Computed values

Calculations on Pb4SeSTe2 (P4/mmm) with LDA yield a volume per atom of 30 Å^3/atom.

With PET-MAD-S 1.6 (machine-learned potential), we obtain for cubic LaAlO3 (Pm-3m, #221) (+1.5% biaxial strain in the (111) plane) a strain-induced change in total energy of 6.627 meV atom⁻¹ and a mean in-plane stress σ∥ (positive = tensile) of 6.461 GPa.

With PBE, we obtain for β-CdIn2Se4 (I-4, #82) a volume per atom of 30 Å^3/atom.

Calculations on SnSiO4 (P2_1, #4) with PBE yield an E_form of -2.0 eV/atom.

With PBE, we obtain for Co2SSe (P-4m2, #115) a density of states within about 0.4 eV of the Fermi energy of 1.004 states/eV per atom.

With PBEsol, we obtain for ScYN2 (C2/m) an E_form of -1.9 eV/atom.

Calculations on Nb2W2Se7Te (Cm, #8) (+3% biaxial strain in the (100) plane, other dimensions held) with PBE+D3(BJ) yield a strain-induced change in total energy of 21.72 meV atom⁻¹ and a mean in-plane stress σ∥ (positive = tensile) of 5.421 GPa.

With LDA, we obtain for MoPBr (P-6m2, #187) (on the lattice of MoAsBr) a density of states within about 0.2 eV of the Fermi energy of 0.989 states/eV per atom.